Within PBE, B2 HfRu is found to have a N(E) within ~0.2 eV of EF of 0.230 states/eV per atom and an average Fermi velocity of 6.893 10⁵ m/s.
NiAs-type RhTe was studied in PBE, where its N(E) within ~0.2 eV of EF equals 0.679 states/eV per atom and its average Fermi velocity equals 5.424 10⁵ m/s.
B2 YAu was studied in optB88-vdW, where its N(E) within ~0.2 eV of EF equals 0.593 states/eV per atom and its average Fermi velocity equals 6.121 10⁵ m/s.
CaPt5 [P6/mmm] was studied in LAK, where its N(E) within ~0.2 eV of EF equals 0.546 states/eV per atom.
A15 V3Si [Pm-3n] was studied in PBEsol, where its N(E) within ~0.2 eV of EF equals 1.483 states/eV per atom.
Pt [Fm-3m] was studied in PBEsol, where its N(E) within ~0.2 eV of EF equals 1.784 states/eV per atom, its average Fermi velocity equals 4.312 10⁵ m/s, its direction-averaged Drude plasma frequency equals 8.923 eV and its orientation-averaged ρλ product equals 3.416 10⁻¹⁶ Ω m². Experimentally, Pt (Fm-3m) has a plasma energy of 5.1 eV.
Within PBE+SOC, B2 TiRu [Pm-3m] is found to have a N(E) within ~0.2 eV of EF of 0.253 states/eV per atom and an average Fermi velocity of 7.309 10⁵ m/s.
rock-salt TiN [Fm-3m] was studied in PBEsol, where its N(E) within ~0.2 eV of EF equals 0.404 states/eV per atom, its average Fermi velocity equals 7.307 10⁵ m/s, its direction-averaged Drude plasma frequency equals 7.900 eV and its orientation-averaged ρλ product equals 5.992 10⁻¹⁶ Ω m². Experiment gives TiN (Fm-3m) a plasma energy of 7 eV.
B2 RhAl [Pm-3m] (under uniaxial strain of -1% in the [111] direction) was studied in LDA, where its N(E) within ~0.2 eV of EF equals 0.249 states/eV per atom, its average Fermi velocity equals 5.410 10⁵ m/s, its direction-averaged Drude plasma frequency equals 5.001 eV, its bare in-plane plasma frequency ωp,ab equals 5.011 eV, its free-carrier plasma energy in the c direction equals 4.981 eV and its orientation-averaged ρλ product equals 16.67 10⁻¹⁶ Ω m².
Within r2SCAN, ordered AlAs0.5P0.5 [R-3m] is found to have a N(E) within ~0.2 eV of EF of 0.274 states/eV per atom and an average Fermi velocity of 7.145 10⁵ m/s.
Within WC+SOC, YPt5 [P6/mmm] is found to have a N(E) within ~0.2 eV of EF of 0.709 states/eV per atom.
NbTiN2 [P-6m2] was studied in LDA, where its N(E) within ~0.2 eV of EF equals 0.445 states/eV per atom and its average Fermi velocity equals 3.827 10⁵ m/s.
Ti2CN [P-6m2] was studied in PBEsol, where its N(E) within ~0.2 eV of EF equals 0.353 states/eV per atom, its average Fermi velocity equals 4.504 10⁵ m/s, its direction-averaged Drude plasma frequency equals 4.287 eV, its bare in-plane plasma frequency ωp,ab equals 3.201 eV, its free-carrier plasma energy in the c direction equals 5.885 eV and its orientation-averaged ρλ product equals 13.21 10⁻¹⁶ Ω m².
Ti2AlC MAX phase [P63/mmc] (+3% biaxial strain in the (0001) plane) was studied in WC, where its N(E) within ~0.2 eV of EF equals 0.330 states/eV per atom.
alpha-Sn [Fd-3m] was studied in PBEsol, where its N(E) within ~0.2 eV of EF equals 0.070 states/eV per atom, its isotropic shear modulus μ (Hill approximation) equals 21.37 GPa, its E_VRH equals 54.67 GPa, its single-crystal elastic constant C11 equals 61.56 GPa, its single-crystal elastic constant C12 equals 31.18 GPa and its single-crystal elastic constant C44 equals 26.85 GPa. In experiments on it, the C11 is 69 GPa (cubic, single crystal), the C12 is 29.3 GPa (gray tin, 300 K) and the C44 is 36 GPa (gray tin (α), single crystal). In experiments on Sn (tetragonal (white tin), I41/amd), the Young's modulus is 53 GPa. In experiments on Sn (β (tetragonal), I41/amd), the shear modulus is 20.6 GPa.
rutile-type IrO2 ((001)-plane biaxial strain: +2.4%, cell clamped out of plane) was studied in PW91, where its N(E) within ~0.2 eV of EF equals 0.520 states/eV per atom.